Calculated properties

At the DFT-PBEsol level, ordered MgTe0.75Se0.25 in No. 25 shows a highest Γ-point phonon frequency of the simulation cell of 289.4 1/cm.
At the DFT-HSE06 level, RbMgAsBrCl5 in P1 shows a highest Γ-point phonon frequency of the simulation cell of 309.4 1/cm and a RbMgAsCl6–RbMgAsBr6 mixing energy (P312 endmembers as reference) of -0.353 meV/atom.
According to SevenNet-0 (machine-learned potential), CuMg3Zn2 in No. 38 has a highest Γ-point phonon frequency of the simulation cell of 265.9 1/cm.
At the r2SCAN+D3(BJ)-ATM level, BeCdSe2 in No. 31 shows a highest Γ-point phonon frequency of the simulation cell of 520.4 1/cm.